First-principles data

A surface Ni atom (bonded to 4 Si, and to Cl of the adsorbate; 0.2 Å above the adsorbate-free surface's top heavy atom) beside reacted GaCl3 (split into Cl2Ga (on Ni and Si) and Cl (on Si)) on bare NiSi(010), in the setting Pnma, whose b is the shortest axis (coverage 0.89 per nm²) was studied in PBEsol ΔSCF on r²SCAN+rVV10 geometries (remark: its lab check passed, but had no case like this; the thin slab distorts; the surface is metastable, as it has a lower form; other products may be lower), where its nickel 2p3/2 core-electron binding energy shift (ΔCEBE) from the same level in the substrate equals -0.88 eV.